First-principles data

Calculations on La2CoGe (R3m) with LDA yield a formation energy from the elements of -0.38 eV per atom. Calculations on Al1 B2 Lu1 O6 (R3̄) with PBEsol yield a formation energy from the elements of -2.99 eV per atom.